Simulation summary

| compound | symmetry | case | method | E_f [eV] |
|---|---|---|---|---|
| Sn6GeSi5 | Pm | neutral F interstitial defect, 24-atom cell, from the pure elements | SevenNet-0 (machine-learned potential) | -2.21 |
| Ta2Co2AlSb | I-42d | neutral Al vacancy, 24-atom cell, from the pure elements | r2SCAN | 5.30 |